First-principles data

monoclinic Al1 Ga1 O3 (space group No. 4), +1.5% uniaxial strain along [100], other dimensions held by DFT (PBE) => E_strain 1.013 meV atom⁻¹, applied uniaxial stress (σ > 0 for tension) 1.492 GPa
B3 AlP, -1% biaxial strain in the (001) plane by r2SCAN meta-GGA => calculated lowest direct bandgap 3.999 eV [expt.: unstrained AlP (zincblende, F-43m): smallest direct gap = 3.62 eV (298 K)]